{"compound": "anatase-type TiO₂", "system": "epitaxial (112) film at +3% misfit strain, C2/c symmetry, axes referred to the undistorted anatase cell, a ≤ b", "method": "PBEsol on r2SCAN+rVV10 geometries", "remark": "this method missed its lab check", "optical permittivity along a": 6.89, "optical permittivity along b": 6.89, "optical permittivity along c": 6.40}
{"compound": "gaseous WBr2", "system": "name: tungsten dibromide", "method": "PBE0-D3(BJ)//ωB97X-D3(BJ)", "electronic energy of the triplet relative to the quintet [eV]": 0.57}
{"compound": "Si₂N₂O", "space_group": "Cmc2₁", "system": "defect pair of an oxygen vacancy defect and a carbon-on-nitrogen substitution (VO–CN), charge 0, spin 1/2, about C1 symmetry, nucleus: N with 3 Si at 1.72 to 1.73 Å, 2.8 Å from the atom with the most spin", "method": "PBEsol on HSE06 geometries", "isotropic ¹⁴N hyperfine coupling a [MHz]": 7.26, "axial ¹⁴N hyperfine coupling b (A∥ = a + 2b) [MHz]": 2.30, "quadrupole coupling eQVzz/h of ¹⁴N [MHz]": -1.90, "net spin on the atom (in its Voronoi cell) [electrons]": 0.045}
{"compound": "Ru", "space_group": "P6₃/mmc", "system": "glide on (101̄0) with slip vector 1/3[1̄21̄0], εxx = εyy = +2%, with x and y in the plane", "method": "RPBE on r2SCAN geometries", "remark": "not checked against measurements", "unstable stacking fault energy (relaxed only along the normal) [mJ/m²]": 1180}
{"compound": "gas-phase dissociative ionization e⁻ + Ni(C2Me2)(CO)3 → Ni(CO)3⁺ + MeC≡CMe + 2 e⁻", "system": "C2Me2: 2-butyne", "method": "B2GP-PLYP-D3(BJ)//ωB97X-D3(BJ)", "remark": "not checked against measurements; the double hybrid and the other functionals disagree", "thermochemical threshold energy at 0 K [eV]": 10.61}
{"compound": "Al", "space_group": "Fm3̄m", "system": "freestanding 1.83-nm-thick (110)-oriented thin film, 13-layer slab at 300 K, current in the [11̄0] direction, from site projections within atomic spheres", "method": "DFT-r2SCAN", "share of the ballistic conductance (layer 1 from the top) [%]": 8.4, "share of the ballistic conductance (layer 2 from the top) [%]": 7.8, "share of the ballistic conductance (layer 3 from the top) [%]": 7.5, "share of the ballistic conductance (layer 4 from the top) [%]": 7.6, "share of the ballistic conductance (layer 5 from the top) [%]": 7.4, "share of the ballistic conductance (layer 6 from the top) [%]": 7.7}
{"compound": "H interstitial in amorphous In-Ga-Zn-O (In:Ga:Zn = 1:1:4)", "system": "EF − E_CBM = 0, Δμ = 0 with respect to ½H₂", "method": "HISS", "remark": "a learned potential made the glass; the activation energy is too high, to judge by measurements", "standard deviation over samples of the lowest formation energy plus long-range migration barrier (charge +1) [eV]": 0.14}
{"compound": "low-density a-InGaZnO₄ model with ρ = 5.24 g·cm⁻³", "system": "O atom (neighbours Ga at 1.86 Å (which has 3 O), Zn at 2.06 Å (5 O), Zn at 2.16 Å (4 O), In at 2.19 Å (5 O); 2.7 Å from the defect) at interstitial H (charge -1; as H on metal; nearest metals Ga at 1.6 Å, Ga at 2.5 Å, In at 2.7 Å, Ga at 3.2 Å and Ga at 3.8 Å)", "method": "LAK ΔSCF on r2SCAN geometries", "remark": "not checked against measurements; a learned potential made the glass; usually not the lowest form at this charge; without the cell's charged background, about 0.2 eV higher per unit of positive charge", "core-level O 1s binding-energy shift (relative to its element's mean in the defect-free film) [eV]": -0.74}
{"compound": "zinc-blende GaP", "space_group": "F-43m", "system": "H migration by the interstitial mechanism, path: the lowest for long-range travel, charge +1", "method": "DFT-r2SCAN", "remark": "not checked against measurements", "migration barrier at a hydrostatic volume change of -1.5% [eV]": 0.717, "migration barrier at a hydrostatic volume change of +1.5% [eV]": 0.821, "migration barrier at +2% biaxial strain in the (001) plane in the most favourable orientation [eV]": 0.825, "migration barrier at -1% strain under uniaxial stress along [110] in the most favourable orientation [eV]": 0.722, "migration barrier at +1% strain under uniaxial stress along [110] in the most favourable orientation [eV]": 0.797}
{"compound": "the gas-phase ion-pair formation e⁻ + HfCl(NH3) → HfCl⁻ + NH3⁺ + e⁻", "method": "PBE0-D3(BJ)//ωB97X-D3(BJ)", "remark": "not checked against measurements", "thermochemical threshold energy at 0 K [eV]": 10.65}
{"compound": "gaseous Ru(allyl)Cl(CO)3⁺", "system": "doublet, cation of: (allyl)tricarbonylchlororuthenium", "method": "ωB97X-D3(BJ)", "Hirshfeld charge on the Ru atom [e]": 0.40, "Hirshfeld charge on the allyl ligand [e]": 0.27, "Hirshfeld charge on the Cl atom [e]": -0.14, "least positive Hirshfeld charge on one carbonyl ligand [e]": 0.15, "most positive Hirshfeld charge on one carbonyl ligand [e]": 0.16, "Hirshfeld spin population on the Ru atom": 0.55}
{"compound": "gas-phase reaction GaCl3(NCMe) → GaCl3 + MeCN", "system": "NCMe: acetonitrile", "method": "a collision-limit estimate on ωB97M-V//PBE0-D3(BJ)", "remark": "not checked against measurements", "log10 of an upper bound on the high-pressure rate constant in s⁻¹ (200 °C)": 7.9, "log10 of an upper bound on the high-pressure rate constant in s⁻¹ (300 °C)": 9.5, "log10 of an upper bound on the high-pressure rate constant in s⁻¹ (400 °C)": 10.7}
{"compound": "aqueous conversion of [Ga(C2O4)(OH)(H2O)3] (octahedral, singlet, ligand bound by 2 carboxyl O) to [Ga(C2O4)(OH)(H2O)2] (trigonal bipyramidal, singlet, ligand bound by 2 carboxyl O)", "system": "balanced by liquid water; ligand, in any protonation state: oxalate", "method": "PBE0-D3(BJ)/SMD//B3LYP-D4 with no outer waters", "remark": "not checked against measurements", "standard Gibbs energy change at 25 °C [kJ/mol]": 7.1}
{"compound": "amorphous In2O3", "system": "O atom (bonded to 4 In at 2.16 to 2.44 Å), defect-free, quenched sample 3", "method": "r2SCAN with semicore states", "remark": "such values missed their lab check; a learned potential made the glass", "quadrupole coupling C_Q of ¹⁷O [MHz]": 2.87}
{"compound": "Al-terminated Al₃Ta(110) slab with Ti substituted at one Al site 1.1 Å below the surface", "method": "r2SCAN+rVV10 on rescaled rev-vdW-DF2 geometries", "remark": "the same calculation in rev-vdW-DF2 missed its lab check on pure metals", "substitution energy (Ti taken from solid Ti, Al returned to solid Al) [eV]": 0.37, "segregation energy (from the like site 4.0 Å deep, negative if this site is favored) [eV]": 0.05}
{"compound": "TiSi₂", "space_group": "Cmcm", "system": "Si randomly substituted for Ti, mean over directions with stationary atoms, defect-to-lattice-site ratio 6.1:100, or 18% of the titanium positions", "method": "r2SCAN + Kubo-Greenwood on PBEsol geometries", "remark": "not checked against measurements; many defects may have changed form on relaxing", "residual resistivity [μΩ cm]": 145, "residual resistivity per defect concentration [μΩ cm per % of sites]": 24}
{"compound": "BiAgCa", "space_group": "P6₃/mmc", "system": "r2SCAN lattice parameters and atomic positions", "method": "DFT-r2SCAN", "remark": "without dispersion, so weakly bound layers or chains may lie too far apart; its Fermi surface is small, so slight doping could change this greatly", "product ρλ of resistivity and mean free path (constant mean free path, along a) [×10⁻¹⁶ Ω m²]": 348, "product ρλ of resistivity and mean free path (constant mean free path, along c) [×10⁻¹⁶ Ω m²]": 1130, "product ρλ of resistivity and mean free path (constant mean free path, from the conductivity's mean over directions) [×10⁻¹⁶ Ω m²]": 453}
{"compound": "Mo–Cd pair (neutral atoms, isolated)", "system": "lowest potential curve found, separated-atom asymptote set to zero", "method": "scalar-relativistic Hartree-Fock", "remark": "not checked against measurements", "interaction energy (2.4 Å apart) [eV]": 1.489, "interaction energy (2.6 Å apart) [eV]": 0.713, "interaction energy (2.8 Å apart) [eV]": 0.332}
{"compound": "Si₃N₄/Al₀.₂₅Ga₀.₇₅N stack with interfaces on the polar Al₀.₂₅Ga₀.₇₅N faces", "system": "mean line of the regular N atoms inside the amorphous Si3N4 in a stack", "method": "HSE06 ΔSCF", "remark": "one small model of the interface; includes this model's interface dipole", "core-level N 1s binding energy (from the valence band maximum of Al0.25Ga0.75N, calibrated to one measured line) [eV]": 395.16}
{"compound": "the aqueous cleavage of the Si-O bond of Si(OPO(OH)2)(OSiH3)2-OSiH3 (a cluster model of SiO2) by H3PO4", "system": "3 further explicit waters, etchant at 1 mol/L, associative path", "method": "LC-ωPBE-D3(BJ)/SMD//B3LYP-D4", "remark": "this method missed its lab check", "Gibbs energy of the reactant complex relative to the separated reactants (25 °C) [kJ/mol]": -10.7, "Gibbs energy of the first intermediate relative to the separated reactants (adduct, 25 °C) [kJ/mol]": 17.2, "Gibbs energy of the second intermediate relative to the separated reactants (adduct, 25 °C) [kJ/mol]": 27.3, "Gibbs energy of the third intermediate relative to the separated reactants (adduct, 25 °C) [kJ/mol]": 21.1, "Gibbs energy of the third transition state relative to the separated reactants (Si-O breaks, 25 °C) [kJ/mol]": 32.7, "Gibbs energy of the product complex relative to the separated reactants (25 °C) [kJ/mol]": -3.5}
{"compound": "otherwise H-covered Si(001)-2×1", "system": "band of the umbrella of SiH3 bonded to Si (one mode per cell) at the reacting site after the step Si2H6(g) → Si2H5* + H* (at the two atoms of one dimer (bare Si and bare Ge)), 2.4 nm² cell", "method": "r2SCAN+rVV10", "remark": "not checked against measurements; this method's intensities are noisy on Si and Ge, and weak ones by twofold or more; the product may have lower forms", "infrared intensity (per cell, field normal to the surface) [km/mol]": 3.0}
{"compound": "interstitial H near the a-Al₂O₃/a-InGa₃Zn₂O₈ interface", "system": "depth of 3.0 Å in amorphous InGa₃Zn₂O₈ from interface 2, 1 O neighbor(s) in charge state +1, 1 Ga and 1 In neighbor(s) in charge state -1", "method": "DFT-HSE06", "remark": "one site in one model", "net spin moment (charge state 0) [μB]": 1, "length of the H atom's shortest bond, to Ga (charge state 0) [Å]": 1.536, "intrinsic atomic orbital (IAO) charge of the H atom (charge state 0) [e]": -0.19, "largest Hirshfeld spin of one atom, on O (charge state 0) [μB]": 0.52}
{"compound": "Tl interstitial in a-Si₃N₄", "system": "charge state +3, EF at midgap, averaged over the lowest-energy site of each cell", "method": "PBEsol on r2SCAN geometries", "remark": "not checked against measurements; a learned potential made the glass; charge or spin leaves the guest in some cells; the guest binds to a flaw of the glass in some cells", "solution energy (against bulk Tl) [eV]": 4.86, "solution energy (against a free Tl atom) [eV]": 2.47}
{"compound": "otherwise H-terminated 4H-SiC(0001̄) with bilayer steps", "system": "reaction GeH4(g) → GeH3* + H* (dissociative adsorption) at two neighbouring atoms of a step's edge (bare Si and bare Si), lateral cell area of 2.62 nm²", "method": "transition-state theory on ωB97M-V//r2SCAN+rVV10", "remark": "r2SCAN+rVV10 missed its lab check on barriers; a barrierless path may exist; a spin crossing wasn't calculated; a structure isn't fully relaxed; its electronic state is in doubt", "log10 of the rate of crossing the barrier in s⁻¹ (from the gas at 1 Torr, per free site, 1100 °C)": 3.7, "log10 of the rate of crossing the barrier in s⁻¹ (from the gas at 1 Torr, per free site, 1350 °C)": 3.8, "log10 of the rate of crossing the barrier in s⁻¹ (from the gas at 1 Torr, per free site, 1600 °C)": 3.8}